Compound  Space group  System  Method  Remark  Total magnetic moment per atom [μ_B/atom]  lab value
CdMnC2O6  R-3  -  PBE+U  -  0.00  -
MnZn4S5  P3m1  -  r2SCAN  -  0.50  -
PbMnCl2I2  -  2D sheet, +2.4% biaxial strain in its plane  revPBE  -  0.83  -
GeMo2SnTe6  R3  -1.5% biaxial strain in the (0001) plane  r2SCAN  -  0.46  -
Co21Cd2B6  Fm-3m  -  PBE  -  0.82  -
Mg7IrCo4  Cm  -  PBE  -  0.00  -
half-Heusler MnCuSb  -  on the lattice of MnPtSb  PBEsol  -  1.48  -
Ni  -  -  WC  -  0.65  saturation moment per atom = 0.606 μB (at absolute zero)
Ba2RuTaO6  P4/mmm  +3% biaxial strain in the (001) plane  SCAN  -  0.00  -
Au4MnO4  I-42m  +0.75% uniaxial strain along [001]  PBE  -  0.08  -
FeCoPt  P3m1  on the lattice of FeCoNi  LDA  -  0.90  -
rhodochrosite (MnCO3)  R-3c  -  r2SCAN+rVV10  -  0.00  -
CdCuO2  P3m1  +1.6% uniaxial strain along [0001]  LDA  -  0.00  -
Rb2CuFeF6  I4/mmm  -  r2SCAN  -  0.00  -
Ti4CrN5  Immm  -  vdW-DF2  -  0.24  -
CoPdPt  P3m1  on the lattice of CoPdNi  PW91  -  0.82  -
ScCuMn2S4  P4/mmm  -  PBE  -  0.32  -
MnI2  -  2D sheet, +2% uniaxial strain along a shortest lattice vector  PBE  -  0.00  -
La6Co12PdZn4  Im-3m  -  PBE  -  0.45  -
VSTe  P-3m1  on the lattice of MoSTe  r2SCAN+rVV10  -  0.30  -
Sr2ScReO6  Fm-3m  -  PW91  doubtful  0.08  -
Li2MnF5  C2/c  +2% uniaxial strain along [010], other dimensions held  PBEsol  not the ground state  0.50  -
ZrNbTi2O8  C222  -  LAK  -  0.08  -
VCuBr2F  P2/m  -  rSCAN  -  0.60  -